According to r2SCAN+rVV10, BaAgO2 (Cmmm) has a computed band gap of 0.0 eV.